DFT results

At the r2SCAN meta-GGA level, the (10-10) surface of LaNiAl (P-62m) (no spin) shows a surface energy of 1.17 J/m2. At the r2SCAN meta-GGA level, the (10-10) facet of intermetallic AcCo2Al9 (P6/mmm) (non-spin-polarized) shows a surface energy of 1.37 J/m2. At the r2SCAN meta-GGA level, the (212) facet of intermetallic CoPt2Zn (P4/mmm) shows a surface energy of 1.76 J/m2. According to r2SCAN meta-GGA, the (2-1-12) surface of CaTiTeO6 (P312) has a surface energy of 0.99 J/m2. At the r2SCAN meta-GGA level, the (120) facet of calcium rhenium boride CaReB4 (Pbam) shows a surface energy of 2.40 J/m2. At the r2SCAN meta-GGA level, the (2-1-13) facet of Mo3Te3I (R-3) shows a surface energy of 0.26 J/m2. According to r2SCAN+rVV10, the (0001) facet of bismuth zirconium nitride Bi2Zr6N5 (R-3m) has a surface energy of 0.24 J/m2. According to r2SCAN+rVV10, the (100) facet of cesium gallium rhenium nitride Cs2GaReN4 (I-4) has a surface energy of 0.74 J/m2. According to r2SCAN meta-GGA, the (110) surface of CrSn6Ge6Te13 (P1) has a surface energy of 0.21 J/m2. According to r2SCAN meta-GGA, the (102) surface of BaLa4Si3 (I4/mcm) has a surface energy of 0.81 J/m2. According to r2SCAN meta-GGA, the (021) surface of Cu2NiIn (Cmcm) (no spin) has a surface energy of 1.34 J/m2. At the r2SCAN meta-GGA level, the (031) facet of TaMo2Te5I (Pmmn) (remark: perhaps lowered by a distortion) shows a surface energy of 0.08 J/m2. At the r2SCAN meta-GGA level, the (021) surface of Ba3AgCdS3F3 (C222) shows a surface energy of 0.55 J/m2. According to r2SCAN meta-GGA, the (130) surface of Cs2InGaSe4 (C2) has a surface energy of 0.16 J/m2. According to r2SCAN meta-GGA, the (113) facet of orthorhombic dimanganese boride has a surface energy of 2.67 J/m2. At the r2SCAN meta-GGA level, the (121) facet of orthorhombic antiperovskite Sr3SiO shows a surface energy of 0.70 J/m2. At the r2SCAN+rVV10 level, the (001) facet of sodium aluminum zirconium nitride NaAlZr2N4 (Cmcm) shows a surface energy of 1.39 J/m2. According to r2SCAN+rVV10, the (10-1) surface of K3NaSn2S6 (C2/m) has a surface energy of 0.32 J/m2. According to r2SCAN meta-GGA, the (1-10) facet of calcium titanium ruthenium oxide Ca15Ti15Ru2O48 (P1) (remark: may be polar) has a surface energy of 1.35 J/m2. According to r2SCAN+D4, the (20-1) surface of SbSeBr (P21/m) has a surface energy of 0.18 J/m2. According to r2SCAN meta-GGA, the (210) surface of Ir3Si4 (Pnma) has a surface energy of 1.52 J/m2. At the r2SCAN+U+rVV10 level, the (110) facet of copper niobate (P21/c) (remark: perhaps lowered by a distortion) shows a surface energy of 0.96 J/m2. According to r2SCAN meta-GGA, the (103) facet of sodium nickel silicide NaNi2Si2 (I4/mmm) (non-spin-polarized) has a surface energy of 1.06 J/m2. According to r2SCAN+rVV10, the (001) facet of In4SbAs3 (P21/m) has a surface energy of 0.45 J/m2. At the r2SCAN meta-GGA level, the (101) facet of NiSeS (Imma) (non-spin-polarized) shows a surface energy of 0.50 J/m2. According to r2SCAN+rVV10, the (331) facet of sodium lithium antimonide NaLi2Sb (Fm-3m) has a surface energy of 0.63 J/m2. According to r2SCAN meta-GGA, the (01-12) facet of vanadium rhenium osmium germanide V3Re3OsGe (R-3m) has a surface energy of 3.03 J/m2. According to r2SCAN+rVV10, the (221) facet of intermetallic PtSn (Pm-3m) (remark: perhaps lowered by a distortion) has a surface energy of 0.16 J/m2. At the r2SCAN+U+rVV10 level, the (100) surface of Cu2AuO4 (C2/c) shows a surface energy of 1.50 J/m2. At the r2SCAN meta-GGA level, the (311) facet of intermetallic ScTaFe2 (Fm-3m) shows a surface energy of 2.31 J/m2. According to r2SCAN meta-GGA, the (201) surface of PtBe (P4/mmm) has a surface energy of 1.88 J/m2. According to r2SCAN meta-GGA, the (110) facet of intermetallic CaFe4Pt2 (P42/mnm) has a surface energy of 1.50 J/m2.